First-principles data

We ran r2SCAN+U+rVV10 on Co2VO4 [I4_1/amd, tetragonal] and found that its maximum on-site magnetic moment is 2.59 μ_B, its magnetization is 0.80 T and its energy of the lowest non-ferromagnetic order relative to the ferromagnetic state is 8 meV per magnetic atom. Experiment gives Co2VO4 (spinel, Fd-3m) a saturation moment per atom of 0.03 μB (4 K).